Pd5S2 (C2/c) by HSE06 (remark: doubtful: it includes the strain energy of another functional's geometry) -> formation energy -0.35 eV per atom
monoclinic Hg2MgSe3 (Cm) by optB88-vdW (remark: doubtful: it includes the strain energy of another functional's geometry) -> formation energy -0.52 eV per atom
trigonal In2CuNi2 (P-3m1) by LDA (remark: doubtful: it includes the strain energy of another functional's geometry) -> formation energy -0.08 eV per atom
MgPbSSe (P-6m2) by LDA (remark: doubtful: it includes the strain energy of another functional's geometry) -> formation energy -0.98 eV per atom
orthorhombic Sc5Zr3Mg6 (Amm2) by SOGGA11 -> formation energy -0.05 eV per atom
Ni3Sn (Pmmn) by r2SCAN -> formation energy -0.14 eV per atom; vs measured: Ni3Sn (MgCd3 type, P63/mmc): formation enthalpy -24.6 kcal/mol (298 K)
orthorhombic Pt2CoHf3Ge3 (Amm2) by PBEsol -> formation energy -0.85 eV per atom
Ta3Mo2Rh (Cmmm) by PBEsol -> formation energy -0.31 eV per atom
trigonal SnPb2STe2 (P3m1) by PET-OMat-S (machine-learned potential) -> formation energy -0.40 eV per atom
MoW3Te8 (Pm) by r²SCAN+SOC (remark: doubtful: it includes the strain energy of another functional's geometry) -> formation energy -0.14 eV per atom
orthorhombic Cd6SSe5 (Cmmm) by PET-MAD-S 1.6 (machine-learned potential) -> formation energy -0.67 eV per atom
monoclinic Ca3Sr7 (C2/m) by vdW-DF-C09 (remark: doubtful: it includes the strain energy of another functional's geometry) -> formation energy 0.08 eV per atom